## Cu4Al3 (I4/mmm, #139), uniaxially strained by +1% along [001]
GGA-PBEsol results
remark: doubtful
uniaxial stress (+ tensile, − compressive): 0.957 GPa

## L12 Fe3Ge
PBEsol+DMFT results
largest paramagnetic-state d-shell local moment at long times: 1.510 μB
largest instantaneous d-shell moment m_inst: 2.179 μB
mass enhancement m*/m: 3.914

## Ga2ZnCuY (I4mm, #107)
r2SCAN meta-GGA results
formation energy per atom: -0.48 eV/atom

## Hg2ZnCd3O6 (C2/c, #15)
GGA-PBEsol results
formation energy per atom: -0.83 eV/atom

## PbRuBa2S6 (P4/mmm, #123)
WC results
DOS within ~0.2 eV of EF: 0.617 states/eV per atom
spin polarization near the Fermi level: -40.97 %
highest spin magnetic moment among all atomic sites: 1.772 μB

## RbNaPb2Sb2 (P3m1)
HSE06 hybrid DFT results
calculated VBM–CBM gap: 0.39 eV

## TiSc2C2 (C2/m, #12)
AM05 results
remark: doubtful: it includes the strain energy of another functional's geometry
formation energy per atom: -0.51 eV/atom

## TiMgCdSe4 (I-4, #82)
HSE06 hybrid DFT results
calculated VBM–CBM gap: 2.05 eV

## AlBN2 (P3m1, #156)
r2SCAN meta-GGA results
effective mass of electrons: 0.49 m_e

## Al3Co4Ge (Pmmm, #47), uniaxially strained by -1% along [001]
GGA-PBEsol results
elastic strain energy: 1.043 meV atom⁻¹
uniaxial stress (+ tensile, − compressive): -2.674 GPa

## Ti2WHfSi4 (Pmm2, #25), pressurized to 12 GPa
r2SCAN meta-GGA results
cell volume per atom: 14.4 Å³ per atom

## NaCl-type zinc selenide, pressurized to 8 GPa
MS-PBEl results
DOS within ~0.2 eV of EF: 0.295 states/eV per atom
average Fermi velocity: 4.981 10⁵ m/s

## LaBrClI (P-1)
r2SCAN meta-GGA results
cell volume per atom: 32.3 Å³ per atom

## HfAg2Rb2Te4 (C2/m, #12)
r2SCAN meta-GGA results
remark: doubtful: the gap is so narrow that the bands may be crossed or inverted
calculated Eg (direct): 0.084 eV

## Ni4Pt (I4/m, #87), +0.8% (001) biaxial strain
BLYP results
net magnetic moment μ: 0.56 μ_B/atom

## Ti2CaO4 (Cmcm, #63), applied [100]–[001] shear of +1.5%
r2SCAN meta-GGA results
mean NN distance: 2.047 Å
shortest O nearest-neighbour distance: 1.966 Å
distance from O to its farthest first-shell neighbor: 2.396 Å